Computed values

Task: estimate the BEEF-vdW result for orthorhombic TiRuCN in Amm2.
Answer: ΔEf -0.2 eV per atom